DFT-r2SCAN predicts that the point defect Rh_V in V2AlC (vanadium aluminum carbide) [No. 194] (remark: not checked against measurements) has a solution energy (against bulk Rh and bulk V) of 1.26 eV. optB86b-vdW on r²SCAN geometries gives the point defect Sn_V in V2N (divanadium nitride) [No. 162] (rich limits from the elemental reference phases or the onset of spontaneous vacancy formation, neglecting secondary compound phases) (remark: not checked against measurements) a solution energy (V-rich, Sn from bulk Sn) of 4.34 eV and a solution energy (N-rich, Sn from bulk Sn) of 2.70 eV. optB86b-vdW on r²SCAN geometries predicts that the point defect Al_Ag in Ag (elemental silver) [No. 225] (remark: not checked against measurements) has a solution energy (against bulk Al) of -0.34 eV. optB86b-vdW on r²SCAN geometries predicts that the point defect Cr_i in Ta2C (tantalum hemicarbide) [No. 164] (remark: not checked against measurements) has a solution energy (against bulk Cr) of 4.83 eV. PBEsol on r²SCAN geometries gives the point defect Sb_Al in AlCTa2 [No. 194] (remark: not checked against measurements) a solution energy (against bulk Sb and bulk Al) of 0.73 eV. PBEsol on r²SCAN geometries gives the point defect Rh_Ni in Ni2Si (dinickel silicide) [No. 62] (most stable of the symmetry-inequivalent sites) (remark: not checked against measurements) a solution energy (against bulk Rh and bulk Ni) of -0.26 eV. DD-PBE0 on r²SCAN geometries predicts that an extra Ni atom in amorphous La2O3 (charge +1, Fermi level at mid-gap, mean over cells' lowest sites) (remark: not checked against measurements; a learned potential made the glass; the glass settled further in some cells) has a solution energy (against a free Ni atom) of -3.69 eV. r²SCAN+rVV10 on rescaled r²SCAN geometries gives S at a vacancy trap on the Ni sublattice of Ni3Al (trinickel aluminide) [No. 221] (S neighboring 8 Ni and 4 Al, vacancy creation included, reference states: S2(g) for added S, elemental nickel for removed Ni) (remark: not checked against measurements; run without spin, though r2SCAN would give the crystal moments) a solution energy (without zero-point energy) of -0.48 eV and a solution energy (with zero-point energy from r2SCAN) of -0.47 eV. RPBE on r²SCAN geometries gives interstitially incorporated In in amorphous Ta75Si25 (relaxation started from the biggest holes in the network, averaged over sites) (remark: not checked against measurements; a learned potential made the glass) a solution energy (against bulk In) of 2.67 eV. PBEsol on r²SCAN geometries gives interstitially incorporated Sb in amorphous Cu50Zr50 (relaxation started from the biggest holes in the network, averaged over sites) (remark: not checked against measurements; a learned potential made the glass) a solution energy (against bulk Sb) of -0.69 eV. RPBE on rescaled r²SCAN geometries predicts that C at a vacancy trap on the N sublattice of TiN (titanium mononitride) [No. 225] (C coordinated by 6 Ti, vacancy formation energy included, referenced to diamond and elemental N) (remark: not checked against measurements) has a solution energy (without zero-point energy) of 1.06 eV. DD-PBE0 on r²SCAN geometries predicts that interstitially incorporated Co in amorphous Y2Si2O7 (defect charge -1, EF at mid-gap, mean over cells (lowest-energy site in each)) (remark: not checked against measurements; a learned potential made the glass; the glass settled further in some cells) has a solution energy (against a free Co atom) of 0.83 eV. DFT-r2SCAN gives the point defect La_Si in Pd2Si (palladium silicide) [No. 189] (most favorable crystallographically distinct site, rich conditions limited only by the pure elements or spontaneous vacancies, no other intermetallics or compounds included) (remark: not checked against measurements) a solution energy (Pd-rich, La from bulk La) of -1.46 eV and a solution energy (Si-rich, La from bulk La) of 0.61 eV. RPBE on r²SCAN geometries predicts that an extra Sn atom in amorphous Ta39Al14N47 (relaxed from the largest voids, mean over sites) (remark: not checked against measurements; a learned potential made the glass) has a solution energy (against bulk Sn) of 2.56 eV. optB86b-vdW on r²SCAN geometries predicts that the point defect Cu_Os in AlOs [No. 221] (rich limits from the elemental reference phases or the onset of spontaneous vacancy formation, neglecting secondary compound phases) (remark: not checked against measurements) has a solution energy (Os-rich, Cu from bulk Cu) of 0.10 eV and a solution energy (Al-rich, Cu from bulk Cu) of -0.63 eV. optB86b-vdW on r²SCAN geometries predicts that interstitial Fe in ZrB2 [P6/mmm] (remark: not checked against measurements; may not be converged with the cell's size; it pushes an atom of B off its site) has a solution energy (against bulk Fe) of 6.96 eV.